Simulation summary

Crystal, System, Method, Remark, Vacuum-level difference ΔE_vac between the two sides (absolute value) [eV]
free-standing (010) slab of polar orthorhombic (Pca21) HfO2 with 6 cation layers, "c as the polar axis, uptake of 2 HCl per surface in a 26 Å² cell", PBEsol on r2SCAN+rVV10 geometries, not checked against measurements; sensitive to the arrangement of H, 0.00